## OH⁻ attack on Si(SiH3)3–Cl (molecular model of silicon after a halogen etch) in water with rupture of the Si–Cl bond, 3 additional explicit water molecules, 1 M etchant, direct pathway without adduct formation
r2SCAN-D4/SMD//B3LYP-D4 results
remark: this method missed its lab check
overall free-energy barrier ΔG‡ (25 °C, largest climb from the reactants or any earlier minimum): 31.8 kJ mol⁻¹
log10 k (Eyring, per bond, k in s⁻¹, 25 °C, 1 M etchant): 7.2

## W(c-CCHCHCHCHCH)* → W* + c-CCHCHCHCHCH* on W(110)
harmonic transition-state theory on rev-vdW-DF2 results
remark: this method missed its lab check on barriers; an adsorbate's ring lies on the surface, and has nearly left its metal
log10(k_f/s⁻¹) at 200 °C: 4.3
log10(k_f/s⁻¹) at 300 °C: 5.8
log10(k_f/s⁻¹) at 400 °C: 6.9

## gaseous GeCl2(NCMe), name: (acetonitrile)dichlorogermanium
binary-encounter-Bethe (BEB) theory on G0W0 levels//ωB97X-D3(BJ) results
remark: not checked against measurements
electron-impact total ionization cross section (TICS) at 70 eV: 17.6 Å²
electron-impact total ionization cross section (TICS) at 100 eV: 16.8 Å²
electron-impact total ionization cross section (TICS) at 200 eV: 12.9 Å²
electron-impact total ionization cross section (TICS) at 500 eV: 7.35 Å²
electron-impact total ionization cross section (TICS) at 1000 eV: 4.40 Å²

## bare bixbyite In2O3(111), Cl atom (bonded to O of the surface) of reacted Cl2 (split into Cl (on O) and Cl (on In)), coverage 0.56 per nm²
HSE06 ΔSCF on r2SCAN+rVV10 geometries results
remark: its lab check passed, but had no case like this; other products may be lower; less sure, as electrons probably drifted into a level that the hole pulls down
Cl 2p3/2 core-level binding energy (CLBE, from the surface's pre-adsorption vacuum level, aligned to one measured peak): 205.63 eV

## unpassivated (010) face of β-Ga2O3, ordered monolayer of the phosphonic acid C8H19O3P (R-PO(OH)2 → RPO3H* + H*, R = octyl, H* on a surface anion), areal density 4.37 nm⁻², 3-molecule supercell
r2SCAN+rVV10 on rev-vdW-DF2 geometries results
remark: not checked against measurements; the uncoated surface has a lower, rebuilt form; protons moved, so the layer isn't quite the equation's product
per-molecule reaction energy ΔE_r (from the uncoated surface and gaseous reactant, ΔE_r < 0 favorable): -4.16 eV

## an As vacancy near the interface of HfO2 on In-terminated InAs(001), 8.1 Å into the InAs from interface 1, the upper cation-terminated (001) face of InAs against HfO2, at a site bonded to 4 In
DFT-HSE06 results
remark: one site in one model; one charge is only metastable; includes a wider rearrangement of the stack; not converged with the cell's size; this method missed its lab check
-1/-3 trap level above the InAs valence band edge: 1.09 eV
depth of the (-1/-3) level below the InAs conduction band minimum: -0.84 eV
E(-1/-3) − E_V, with E_V of amorphous HfO2: 3.65 eV
conduction band minimum of amorphous HfO2 minus the (-1/-3) charge transition level: 1.91 eV
-2/-3 trap level above the InAs valence band edge: 1.00 eV
depth of the (-2/-3) level below the InAs conduction band minimum: -0.75 eV

## Rh_Si in C54-TiSi2(131) (Si/Ti termination, site depth 0.5 Å), indexed with a < b < c
BEEF-vdW on rescaled rev-vdW-DF2 geometries results
remark: the same calculation in rev-vdW-DF2 missed its lab check on pure metals; metastable, as a structure with a displaced host atom lies lower
substitutional formation energy E_form (Rh supplied by solid rhodium, Si removed to solid silicon): -0.22 eV
energy of segregation from the corresponding site 4.6 Å deep to this site (negative if favorable): -1.22 eV

## amorphous In-Ga oxide (In:Ga = 1:5), Ga atom (bonded to 4 O; 3.55 Å from the defect) at an O vacancy holding one H (charge -1; as H on metal; the missing O was bonded to 3 Ga; nearest metals Ga at 1.8 Å, Ga at 1.8 Å, Ga at 2.6 Å, Ga at 3.4 Å and Ga at 3.5 Å)
LAK on r2SCAN geometries results
remark: such values missed their lab check; a learned potential made the glass; metals trap two of the electrons, and in HSE06 such forms are almost never as stable as charge +1; includes a lasting rearrangement of the glass
⁷¹Ga QCC (C_Q): 17.6 MHz

## reaction Ir(MeCp)(cod)* → Ir(cyclo[C(CH2)CHCHCHCH])(cod)* + H* on Ir(211) precovered with 7.7 CO per nm², 1.82 nm² cell, cod: 1,5-cyclooctadiene
optB88-vdW//rev-vdW-DF2 results
remark: the same calculation in rev-vdW-DF2 missed its lab check on clean surfaces' barriers; any barrier to entering the layer is left out
E_a,app (from the gas-phase reactant): -0.90 eV

## V-substituted 2H-WSe2 (P63/mmc, 12.5% of the W sublattice, 2.0×10²¹ dopants/cm³), bulk layered material, ordered neutral dopants, lattice constants fixed at pristine r2SCAN+rVV10 values, SOC neglected
LAK on r2SCAN+rVV10 geometries results
remark: not checked against measurements
doping-induced shift of the lowest level of the split valence band edge (minority spin): -0.712 eV
VBM spectral weight in the lowest of its split levels (minority spin): 12 %
energy shift on doping of the second-lowest component of the split valence band maximum in the minority-spin channel: 0.344 eV
VBM spectral weight in the second lowest of its split levels (minority spin): 87 %

## hydroxylated anatase TiO2(001), with 4.7 terminal OH per nm², Si atom (bonded to 4 F, and to O of the surface) of intact adsorbed SiF4, coverage 0.78 per nm²
PBEsol ΔSCF on r2SCAN+rVV10 geometries results
remark: its lab check passed, but had no case like this; the real surface's full reconstruction is left out
Si 2p3/2 core-level binding energy (CLBE, from the surface's pre-adsorption vacuum level, aligned to one measured peak): 108.97 eV

## gaseous AlMe2(CH2tBu), name: dimethyl(neopentyl)aluminium
G0W0@ωB97X-D3(BJ)//ωB97X-D3(BJ) results
remark: not checked against measurements
ionisation energy of occupied level 14, counted from the highest, degenerate levels grouped: 25.6 eV

## hydroxylated monoclinic HfO2(-111) slab carrying 2.3 bridging and 2.3 terminal OH groups per square nanometer, band of the bend of OH bonded to two Hf (the 3rd highest in wavenumber of 4 such; one mode per cell) at the reacting site after the step (O)2HfCl2* + H2O → (O)2HfCl(OH)* + HCl (earlier: HfCl4 binds at O-H and loses Cl as HCl, then the grafted group loses Cl as HCl to another O-H), supercell cross-section 1.3 nm²
DFT-PBEsol results
remark: such values missed their lab check in r2SCAN+rVV10; the product may have lower forms
harmonic frequency: 875 1/cm

## Ru2Al3 (space group I4/mmm), Na migration by the vacancy mechanism, on Al's site, paired with a vacancy of Al
DFT-r2SCAN results
remark: not checked against measurements; an upper bound; activation energies built on it missed their lab check
E_m in the (001) plane: 1.38 eV
upper bound on the migration barrier for three-dimensional diffusion: 3.77 eV
maximum saddle-point energy of the dopant-moving jumps, with the lowest dopant–vacancy pair as zero: 0.26 eV

## Au (gold) (space group Fm-3m), vacancy-mediated migration of Co, substitutional on the Au site, paired with V_Au
optB86b-vdW on r2SCAN geometries results
remark: not checked against measurements
migration barrier in all three dimensions: 0.79 eV
maximum saddle-point energy of the dopant-moving jumps, with the lowest dopant–vacancy pair as zero: 0.79 eV
vacancy–solute binding energy, positive for attraction: 0.04 eV

## indium gallium oxide (amorphous, 2 In per 1 Ga), O atom (of a hydroxyl; neighbours In at 2.09 Å (which has 5 O), In at 2.14 Å (6 O), In at 2.55 Å (6 O); H at 0.992 Å; 0.99 Å from the defect) at interstitial H (charge +1; as a hydroxyl; nearest metals In at 2.5 Å, In at 2.5 Å, In at 2.8 Å, In at 3.0 Å and In at 3.1 Å)
r2SCAN with half a core hole results
remark: such values missed their lab check; a learned potential made the glass
shift in the O K-edge absorption threshold with respect to the same atom without the defect: 2.10 eV
centre-of-gravity shift of the O K-edge absorption spectrum with respect to the same atom in the defect-free cell: 1.47 eV

## osmium at the coincidence-lattice interface of copper (111) with the (0001) face of β-phase Si3N4, one solute per 0.50 nm² of interface, lattice-matched at 9:1 surface cells with a 0° twist, mismatch strain of -0.3% and -0.3% taken up by Si3N4
RPBE results
remark: the same calculation in r2SCAN missed its lab check; an idealized interface, with no sites tried inside the Si3N4; the conductor would break within itself first; the fracture surfaces are metastable; includes a transfer of charge that parted faces wouldn't have
free-surface minus interface segregation energy per solute atom (Rice-Wang, negative = embrittling), with the solute on the Si3N4 fracture surface: 1.71 eV

## cleavage of In-O in In(OH)2(H2O)-OIn(OH)2(H2O) by HOOC-COOH in water, In(OH)2(H2O)-OIn(OH)2(H2O) being a cluster model of In2O3, explicit solvation by 3 further H2O, 1 mol dm⁻³ etchant, mechanism in which the metal first coordinates the new ligand
LC-ωPBE-D3(BJ)/SMD//B3LYP-D4 results
remark: this method missed its lab check; includes the metal's uptake of water; the metal may hold too few waters; forms with a further bridge, which can be much lower, were left out
Gibbs free energy of the reactant complex relative to the separated reactants at 25 °C: -105.9 kJ mol⁻¹
activation free energy from the separated reactants to the first transition state (In–O bond formation) at 25 °C: -81.9 kJ mol⁻¹
free energy of the second transition state (formation of the In–O bond) relative to the isolated reactants at 25 °C: -100.3 kJ mol⁻¹

## an O dangling bond (backed by two Hf) near the interface of amorphous HfO2 on monolayer MoS2, 1.2 Å into the amorphous HfO2 from interface 1, total charge 0, reaction: O-H → bare O + H on a nearby anion
r2SCAN+rVV10 + transition-state theory with a kT/h prefactor results
remark: one path at one site in one model; not checked against measurements
log₁₀ of the forward reaction rate (s⁻¹) including zero-point energy at 125 °C: 4.5
log₁₀ of the forward reaction rate (s⁻¹) including zero-point energy at 400 °C: 8.1

## second TS in the Si-Ge bond-breaking reaction of the SiGe model cluster SiF3-Ge(SiH3)3 with HF2⁻(aq), 3 further explicit waters, etchant at 1 mol/L, associative path; at this point: Si-F forms and H transfer
B3LYP-D4/C-PCM results
Si–Ge distance to the leaving group: 2.423 Å
absolute value of the imaginary frequency: 98 1/cm
forming Si–F bond distance: 2.435 Å
angle between the forming bond and the leaving-group bond: 83 degrees

## substitutional In on the Si site near the a-SiO2/a-InGaZnO4 interface, model 2, 4-coordinated site (all O) in amorphous SiO2, 3.0 Å away from interface 1
DFT-HSE06 results
remark: one site in one model; a metastable level; involves a charge at which the stack's own anions bond to each other; this method missed its lab check
E(+1/0) − E_V, with E_V of amorphous InGaZnO4: 0.99 eV
conduction band minimum of amorphous InGaZnO4 minus the (+1/0) charge transition level: 1.63 eV
E(+1/0) − E_V, with E_V of amorphous SiO2: 2.30 eV
conduction band minimum of amorphous SiO2 minus the (+1/0) charge transition level: 5.17 eV

## clean TiN(100) surface, ordered monolayer of the alkyne C20H38 (R-C≡CH → RCC* + ½ H2, R = octadecyl), areal density 4.48 nm⁻², 2-molecule supercell
BEEF-vdW on rev-vdW-DF2 geometries results
remark: this kind of calculation missed its lab check; such changes were mostly too negative
overlayer-induced change in work function ΔW: 0.79 eV

## TaSi2 (space group P6222), free-standing 0.78 nm thick (10-10) film, 11 atomic layers, both faces Si-terminated and cut 0.66 Å above the next Si layer
RPBE on rescaled r2SCAN geometries results
remark: this method missed its lab check on elements' work functions
work function: 4.40 eV

## wurtzite gallium mononitride (space group P63mc), Fe–H complex (Fe_Ga–H_i), net magnetization 5 μB (q = +1), 4 μB (q = 0), metastable geometry for q = +1
DFT-r2SCAN results
remark: this method missed its lab check
E(0/+) - E_VBM: 0.67 eV
E_CBM - E(0/+): 1.69 eV

## Mo (molybdenum) (space group Im-3m), interstitial-substitutional N-P pair (P on the Mo site), supercell size: 108 sites
DFT-r2SCAN results
N–P distance in the lowest-energy configuration found: 1.73 Å

## Si(100)-(2×1):H with one H on each dimer atom, etch step (*Si)2SiI2 + I(g) → (*Si)SiI3 + *Si• (I• breaking the Si-Si back bond; once the site has reacted with 1 HI), 1.18 nm^2 surface supercell
HSE06-D3(BJ)//r2SCAN+rVV10 results
remark: not checked against measurements; its electronic state is in doubt; without the halogen atom's spin-orbit coupling
ΔE from the separated reactants to the product: -0.80 eV

## HfZrO4 (hafnium zirconate) (space group Pc), Ta–H complex (Ta_Hf–H_i), net magnetization 1 μB (q = +1), 0 μB (q = 0), metastable geometry for q = +1
HISS results
remark: one charge is never the lowest (negative U); a lower electronic state was found; such values missed their lab check
vertical photoionization energy for electron emission from charge state 0: 5.54 eV

## vacant O site with NH introduced, near the interface of amorphous HfO2 on amorphous SiO2, at a depth of 1.2 Å in amorphous HfO2 from interface 1
DFT-r2SCAN results
remark: one site in one model; a metastable level in HSE06; the passivant doesn't stay bonded at the defect; the defect moves or rebonds away from this site; includes a wider rearrangement of the stack; an unsure charge correction; its depth differs with its charge; the same calculation in HSE06 missed its lab check
E(+5/+4) − E_V, with E_V of amorphous HfO2: 1.63 eV

## γ-InSe (R3m) with As on 6.25% of the Se sites (1.1×10²¹ cm⁻³), bulk layered crystal, periodic array of neutral dopants, site beside 3 In (in its layer's lower half, along z), at the undoped r2SCAN+rVV10 lattice, site symmetry 3m, no spin-orbit coupling
TASK on r2SCAN+rVV10 geometries results
remark: not checked against measurements; another form is close in energy, and other methods may prefer it; the mass is rough, as the band is strongly mixed
carrier group velocity at the Fermi surface divided by that of the pristine host band, corrected for the array's zone folding: 1

## pristine Al(111), ordered monolayer of the thiol C6H6S (R-SH → RS* + ½ H2, R = phenyl), areal density 3.63 nm⁻², 1-molecule supercell
optB88-vdW on rev-vdW-DF2 geometries results
remark: this kind of calculation missed its lab check; such changes were mostly too negative; noisy by about 0.05 eV; a thicker slab binds a little more weakly
overlayer-induced change in work function ΔW: -0.53 eV

## (Ba, Zr) co-substituted perovskite CaTiO3 (1 Ba on Ca sites and 1 Zr on Ti sites per 8 formula units), one SQS realization, zero-stress geometry, s.g. P1, a ≤ b ≤ c in pseudocubic notation
DFT (LDA) results
remark: not checked against measurements; the perovskite cell's tilts and polarity may come from its cation order
maximum absolute deviation of the lattice angles α, β, γ from 90°: 0.1 degrees

## Ru atom inserted into amorphous TiSi2O6, E_F = E_g/2 above the VBM
r2SCAN+rVV10 on r2SCAN geometries results
remark: not checked against measurements; a learned potential made the glass; a higher charge may be more stable
charge state with the lowest formation energy: 2 e